{"compound": "K2Te5", "space_group": "Cmce", "method": "r2SCAN+rVV10", "shear modulus [GPa]": 7, "Young's modulus [GPa]": 19}
{"compound": "monoclinic Mn2AgSe3", "space_group": "Cc, No. 9", "method": "DFT-HSE06", "band gap by HSE06 [eV]": 0.00}
{"compound": "AgMn2FeSe4", "space_group": "I-42m", "system": "transition: Curie", "method": "r2SCAN fit to orders, Monte Carlo", "Curie temperature by the fit to orders [K]": 578}
{"compound": "Fe(OH)3", "space_group": "Pc", "method": "r2SCAN+U+rVV10", "energy of formation [eV/atom]": -1.30, "expt.": "Fe(OH)3 (phase not stated): formation enthalpy = -823 kJ/mol, or -1.219 eV/atom (298.15 K)"}
{"compound": "orthorhombic boron nitride", "space_group": "Amm2, No. 38", "method": "DFT-r2SCAN", "net moment [μB/atom]": 0.00}
{"compound": "orthorhombic CaHfO4H2", "space_group": "Pnc2, No. 30", "system": "non-spin-polarized", "method": "r2SCAN+rVV10", "shear modulus [GPa]": 69, "Young's modulus [GPa]": 176}
{"compound": "trigonal ZnNiSb2", "space_group": "P-3m1, No. 164", "method": "DFT-r2SCAN", "bulk modulus [GPa]": 86}
{"compound": "rhombohedral K2TiB2O6", "space_group": "R-3m, No. 166", "method": "DFT-r2SCAN", "volume [Å³/atom]": 11.8}
{"compound": "hexagonal Ni3LaB2", "space_group": "P6/mmm, No. 191", "method": "DFT-r2SCAN", "density [g/cm³]": 7.94, "energy above competing phases [meV/atom]": 157, "cohesive energy [eV/atom]": 5.36, "states at Fermi level [per eV per atom]": 0.79}
{"compound": "tetragonal SnInAgSe4", "space_group": "I-4, No. 82", "method": "HSE06+D3", "calculated least direct gap [eV]": 1.59, "density [g/cm³]": 5.84, "energy above competing phases [meV/atom]": 8}
{"compound": "rhombohedral ZrSc2C2Cl2", "space_group": "R-3m, No. 166", "method": "r2SCAN+rVV10", "bulk modulus [GPa]": 67}
{"compound": "tetragonal SrCs2I4", "space_group": "I4/mmm, No. 139", "method": "r2SCAN+rVV10", "density [g/cm³]": 3.76, "energy above competing phases [meV/atom]": 54, "cohesive energy [eV/atom]": 3.16}
{"compound": "rhombohedral Ir3CoPr4O14", "space_group": "R-3m, No. 166", "method": "r2SCAN+U", "energy of formation [eV/atom]": -2.25}
{"compound": "cubic HgMgCs2F6", "space_group": "Fm-3m, No. 225", "method": "DFT-HSE06", "calculated band gap [eV]": 5.09}
{"compound": "C2H2N3Cl", "space_group": "P21", "method": "r2SCAN+D4", "energy of formation [eV/atom]": 0.17}
{"compound": "rhombohedral copper chromium diselenide", "space_group": "R3m, No. 160", "method": "DFT-r2SCAN", "net moment [μB/atom]": 0.00}
{"compound": "tetragonal CuCsI2", "space_group": "I-4m2, No. 119", "method": "DFT-r2SCAN", "net moment [μB/atom]": 0.00}
{"compound": "CeBiNSe2", "space_group": "P4/nmm", "method": "DFT-HSE06", "calculated least direct gap [eV]": 1.01}
{"compound": "orthorhombic BiYSe3", "space_group": "Pnma, No. 62", "method": "DFT-PBE", "energy of formation [eV/atom]": -1.11}
{"compound": "orthorhombic zinc germanium nitride", "space_group": "Pmc2_1, No. 26", "method": "DD-r2SCANH with spin-orbit coupling", "excess of the least direct gap over the band gap by DD-r2SCANH [eV]": 0.00}
{"compound": "Ti2Cd7B2", "space_group": "P-6m2", "method": "DFT-r2SCAN", "energy of formation [eV/atom]": -0.32}
{"compound": "tetragonal Zn2AuCuPd", "space_group": "P4/nmm, No. 129", "system": "non-spin-polarized", "method": "DFT-r2SCAN", "volume [Å³/atom]": 14.1}
{"compound": "tetragonal Fe2LaP2", "space_group": "I4/mmm, No. 139", "method": "DFT-PBE", "volume [Å³/atom]": 15.9}
{"compound": "tetragonal Ag3KCsTe4", "space_group": "I4/mmm, No. 139", "system": "non-spin-polarized", "method": "r2SCAN+rVV10", "density [g/cm³]": 5.90, "cohesive energy [eV/atom]": 2.88, "states at Fermi level [per eV per atom]": 0.527}